At the HSE level, a silicon dangling-bond site (two N and one O back-bonds) occupied by Sb, near the interface of a Si2N2O layer on Si(001) (3.4 Å from interface 2 on the amorphous Si2N2O side) (remark: one site in one model) shows a total spin magnetization in charge state 0 of 0.00 Bohr magnetons, a nearest-neighbor distance of the Sb atom, to O, charge state 0 of 2.014 angstrom and an intrinsic atomic orbital charge, Sb atom, q = 0 of 1.39 e.
At the ωB97M-V/SMD//B3LYP-D4 with 12 explicit outer waters level, [Sn(C5H7O2)(OH)(H2O)] in aqueous solution (seesaw, singlet, ligand bound by 2 carbonyl O; ligand, in any protonation state: acetylacetonate) shows a combined IAO charge of all outer-sphere H2O molecules of -0.17 e.
At the r²SCAN with half a core hole level, an O atom (neighbours Ga at 1.85 Å (which has 4 O), Zn at 1.89 Å (4 O), In at 2.05 Å (5 O); 3.82 Å from the defect) at an O vacancy (charge +2; the missing O was bonded to 1 In and 2 Ga; nearest metals Ga at 1.7 Å, Ga at 2.1 Å, In at 2.8 Å, Zn at 3.0 Å and Ga at 3.4 Å) in amorphous mixed oxide of indium, gallium and zinc in the atomic proportions 1:4:1 (1 eV broadening applied, energy calibrant: measured ZnO peak) (remark: not checked against measurements; a learned potential made the glass) shows an O K-edge XAS peak cross-section (1st of 5 peaks) of 0.82 Mb, an O K-edge XAS peak cross-section (peak 2 of 5) of 0.70 Mb, an O K-edge XANES peak cross-section (peak 3 of 5) of 0.76 Mb, a σ_peak (O K-edge, peak 4 of 5) of 0.85 Mb and a σ_peak (O K-edge, peak 5 of 5) of 0.48 Mb.
According to rev-vdW-DF2//r²SCAN+rVV10, the etch step *NH + HBr(g) → Br (on 3 Mo) + *NH-H (HBr splitting its H-Br bond; once the site has reacted with 1 HBr) on clean β-Mo2N(001) surface (1.44 nm² surface cell) (remark: not checked against measurements; a barrierless path may exist; a higher saddle may lie on the way; a lower path may exist; its electronic state is in doubt; r2SCAN+rVV10's magnetism here may be an artefact; the saddle covers only a later part of the step; the surface is metastable, as it has a lower form) has a ΔE‡ relative to the initial state of 1.45 eV and a transition-state energy relative to the separated reactants of -1.27 eV.
According to r²SCAN, K1 O3 Ta1 (Pm-3m) (cubic perovskite lattice, sheared along [1-10] on the (110) plane, other strains unconstrained) has a shear modulus G at small strain of 192 GPa.
At the HSE06 ΔSCF on r²SCAN+rVV10 geometries level, a W atom (in C8H19N2OW; bonded to 2 N and O, and to 2 O of the surface) of the adsorbed product of the step O-W(NtBu)2(NMe2)* + H2O → O-W(NtBu)2(OH)* + HNMe2 (earlier: W(NtBu)2(NMe2)2 binds at O-H and loses NMe2 as HNMe2) on amorphous InGaZnO4 bearing 6.9 OH groups per square nanometer (surface coverage 0.86 nm⁻²) (remark: not checked against measurements; one small patch, and a learned potential made the glass; the surface is metastable, as it has a lower form; the product may have lower forms; less sure for a transition metal in a compound) shows a core-level W 4f7/2 binding-energy shift (relative to W bonded to 4 N in gaseous W(NtBu)2(NMe2)2) of 0.93 eV.
According to a mean-field microkinetic model on r²SCAN+rVV10//rev-vdW-DF2 (worse than guessing on published processes), the Ni(Me-amd)2 + HCOOH thermal ALD process for Ni on Ni(111) (doses: 10 Pa for 2 s then 100 Pa for 10 s, with 5 s purges, Me-amd: N,N'-dimethylacetamidinate) (remark: this model missed its lab check; the model has no sink for the precursor's carbon, so any that stays limits growth; self-limited growth, with solid C favoured) has a net growth per cycle of nickel at a deposition temperature of 300 °C of 0.27 atoms/nm² and a net growth per cycle of nickel at a deposition temperature of 400 °C of 2.4 atoms/nm².
At the r²SCAN on HSE06 geometries level, Ge on La's site next to Si on La's site in hexagonal La2O3 (P-3m1) (charge +1, spin 1/2, about C1 symmetry, nucleus: O with 5 La at 2.42 to 2.81 Å, 3.3 Å from the atom with the most spin, mean of 2 alike) (remark: this charge is never the stable one; in a test radical the isotropic part was over 25% off the all-electron value) shows an isotropic hyperfine interaction with the oxygen-17 nucleus of -12.4 MHz and a ¹⁷O dipolar hyperfine coupling T (A∥ = a_iso + 2T) of -4.51 MHz.
According to HSE, an Ga3-coordinated S that takes the place of an N dangling-bond atom near the interface of Si3N4 deposited on polar-face GaN (1.0 Å deep in GaN, interface 2, N-face (000-1) GaN/Si3N4) (remark: one site in one model; shallow levels aren't counted; the carrier is trapped on other atoms nearby) has a q(EF = E_VBM), GaN of 1 e and a most stable defect charge when the Fermi energy is at the bottom of the GaN conduction band of 0.00 e.
At the r²SCAN+rVV10 on rescaled rev-vdW-DF2 geometries level, atomic B on the Sc-terminated ScSi(010) surface (axes c < a < b, 1.7 B atoms/nm², most stable site) (remark: the same calculation in rev-vdW-DF2 missed its lab check on pure metals) shows an adsorption energy of B relative to gas-phase BH3 − 3/2 H2 (negative = exothermic) of 0.61 eV.
According to ωB97M-V/C-PCM//B3LYP-D4, NH3-mediated hydrolytic Ge–Ge scission of GeH(GeH3)(OH)-GeH3, a cluster model for germanium, in water (3 extra explicit H2O, [etchant] = 1 M, associative pathway) (remark: this method missed its lab check; in ωB97M-V/SMD it lies below a neighboring minimum, so is no barrier from that side) has a relative Gibbs energy of TS1 (Ge-O bond forming and H transfer, 25 °C, separated reactants taken as zero) of 53.4 kJ mol⁻¹.
At the PBEsol on r²SCAN geometries level, a substitutional Zn impurity at the Al site in Al1 C1 Ta2 (P6_3/mmc) (remark: not checked against measurements) shows a heat of solution of zinc (references: bulk Zn and bulk Al) of 0.48 eV.
At the RPBE//rev-vdW-DF2 level, the reaction SiH3CH3* → SiH2CH3* + H* on Ni/Si-terminated NiSi(111) precovered with 1.9 acac per nm² (1.54 nm² cell, acac: acetylacetonate) shows an activation barrier for the back reaction starting from separately adsorbed products of 1.26 eV and a transition-state energy referenced to the vapor-phase reactant of 0.71 eV.
At the r²SCAN ΔSCF on r²SCAN+rVV10 geometries level, a surface Co atom (bonded to 9 Co, and to Cl and W of the adsorbate; 0.1 Å above the adsorbate-free surface's top heavy atom; one of 2 alike) beside reacted WOCl4 (split into Cl3OW (on Co) and Cl (on Co)) on bare Co(0001) (coverage 1.19 per nm²) (remark: its lab check passed, but had no case like this; other products may be lower; about the mean of a spin-split line) shows a Co 2p3/2 binding energy shift relative to the substrate peak of -0.20 eV, an initial-state term of ΔEB(Co 2p3/2) relative to the substrate line of -0.18 eV and a Co 2p3/2 XPS shift due to final-state effects, measured from the substrate's own peak of -0.02 eV.
According to r²SCAN+rVV10, the band of the antisymmetric C-H stretch of CH3 bonded to O (2 modes per cell) at the reacting site after the step O-HfCl3* + MeOH → O-HfCl2(OMe)* + HCl (earlier: HfCl4 binds at O-H and loses Cl as HCl) on α-cristobalite SiO2(101) with a single-silanol density of 4.9 nm⁻² (cell area 1.6 nm²) (remark: such values missed their lab check in r2SCAN+rVV10; the product may have lower forms) has a harmonic vibrational frequency (intensity-weighted average) of 3086 cm^-1, an anharmonic wavenumber estimated from a Morse potential of 2958 cm^-1 and a harmonic frequency of the deuterated isotopologue (D replacing H) of 2290 cm^-1.
At the r²SCAN+rVV10 level, a shorted capacitor of tetragonal (P4mm) PbTiO3 (001) between RuO2-ended SrRuO3(001) electrodes (17 cation planes thick, ending in PbO, cubic perovskite SrRuO3 strained to fit the film, abrupt single-domain model, with La in place of all the outermost cations at its top interface, polarized away from the top interface, at the interface that the polarization points away from) (remark: not checked against measurements) shows a film–electrode spacing, measured from the outermost cations to the first electrode plane of 1.99 angstrom, a Δz_buckling (first electrode layer) of 0.10 angstrom, a Bader charge per unit area of the electrode half nearer the interface of -2.71 e/nm², an avg. Bader charge, outermost film O of -1.23 e and a maximum height of the film's O atoms above its outermost cation plane of 0.07 angstrom.
At the LAK on r²SCAN geometries level, an In atom (neighbours O at 2.03, 2.10, 2.12 and 2.20 Å; nearest metal Zn at 2.86 Å; 1.77 Å from the defect) with the most spin in its sphere at an O vacancy with one H 3.3 Å away (charge 0; as H on metal; the missing O was bonded to 4 Zn; the metals nearest to the vacant site are In at 1.8 Å, Zn at 2.0 Å, Zn at 2.1 Å, In at 2.5 Å and Zn at 3.4 Å) in a-InZnO (In:Zn = 1:5) (remark: a learned potential made the glass; it may ionize in a larger cell; this form is never the stable one in HSE06) shows a s contribution to the local spin moment in the PAW sphere of 0.034 electrons, a p-orbital spin population in the atom's PAW sphere of 0.063 electrons and a net spin of d character in the atom's projector augmented-wave sphere of 0.013 electrons.
According to r²SCAN on HSE06 geometries, a complex of substitutional Al and substitutional Sn in diamond (C) (charge 0, spin 1/2, about Cs symmetry, nucleus: C with 3 C at 1.47 to 1.53 Å and 1 Al at 1.81 Å, 2.21 Å from the atom with the most spin) (remark: in a test radical the isotropic part was over 25% off the all-electron value) has a ¹³C Fermi contact term a of 132 MHz and a ¹³C anisotropic hyperfine parameter b (A∥ = a + 2b) of 43.2 MHz.
According to r²SCAN+rVV10, a shorted VN/KNbO3/VN ferroelectric capacitor (tetragonal P4mm film, all layers (001)-oriented) (16 cation planes thick, ending in NbO2 below and KO above, rock-salt VN strained to fit the film, started as one domain, polarized away from the top interface) (remark: the same calculation in HSE06 missed its lab check; sensitive to the k-mesh; carriers spilled into the film in r2SCAN+rVV10, so barriers and fields reflect a pinned band edge, not the interface) has an electron barrier Φe at the interface with negative bound polarization charge of -0.49 eV, a Φn (P pointing toward the interface) of -0.27 eV, a hole SBH at the interface on the tail side of the polarization vector of 2.47 eV and a hole injection barrier at the electrode to which the polarization points of 2.26 eV.
According to PBE0-D3(BJ) on r²SCAN+rVV10 geometries, the reaction Y-O + NH3 → Y-NH2 + H-O of one molecule with one Y-O bond in glassy Y2O3 (lowest of all such bonds tested) (remark: barely checked against measurements; a learned potential made the glass; probably about 0.2 eV too low, to judge by coupled cluster on molecules; the search is unsure in glasses with a metal; the attacked bond doesn't fully break) has a transition-state energy relative to the gas-phase molecule and pristine glass of -0.14 eV.
At the HSE level, a complex of a substitutional Ca impurity at the Al site and a substitutional F impurity at the O site in α-Al2O3 (charge -1, spin 1/2, about C1 symmetry, nucleus: F with 1 Al at 1.72 Å and 1 Ca at 2.09 Å, part of the defect, 2.66 Å from the atom with the most spin) (remark: this charge is never the stable one; in a test radical the isotropic part was over 25% off the all-electron value) shows a smallest-magnitude ¹⁹F HFC tensor principal component of 834 MHz, a principal value of A(¹⁹F) with the second-largest magnitude of 849 MHz, a principal fluorine-19 hyperfine coupling of greatest magnitude of 1207 MHz and a core-polarisation correction to a_iso(¹⁹F) of -64.4 MHz.
According to r²SCAN+rVV10, Hf0.5Zr0.5O2:(Sr,Ta) in the polar Pca2₁ phase, on 3.12% and 6.25% of cation sites respectively (σ = 0, single SQS configuration, Zr15Hf14Ta2SrO64) has a ⟨ε^S⟩, static relative permittivity of 23.7, a static dielectric constant along the long a axis at fixed strain of 20.8, a low-frequency dielectric constant along [010], clamped cell of 25.9 and an ε33^S (static, polar axis c) of 24.4.
According to HSE06 on r²SCAN geometries, an O atom (bonded to 3 In; 3.03 Å from the defect) at an O vacancy (charge +2; the missing O was bonded to 3 In; nearest metals In at 2.1 Å, In at 2.3 Å, In at 2.4 Å, In at 3.0 Å and In at 3.2 Å) in amorphous In-Ga-Zn oxide (In:Ga:Zn = 5:1:6) (remark: such values missed their lab check; a learned potential made the glass) has a ¹⁷O QCC (C_Q) of 6.14 MHz.
According to r²SCAN-D4/SMD//B3LYP-D4, Ge–Si bond cleavage in GeH(SiH3)2-SiH3 (a cluster model of SiGe) by aqueous F⁻ in the presence of NH4⁺ (microsolvated by 3 additional H2O, c(preassociated etchant) = 1 mol/L, direct path without an adduct) (remark: this method missed its lab check; ωB97M-V's barriers for Ge and SiGe are far above those from measured etch rates) has a Gibbs free energy barrier at 25 °C (largest rise from the reactants or any preceding minimum) of 183.0 kJ mol⁻¹ and a log10 of the reaction rate per bond in 1/s from the Eyring equation at 25 °C with the preassociated etchant complex at 1 M of -19.3.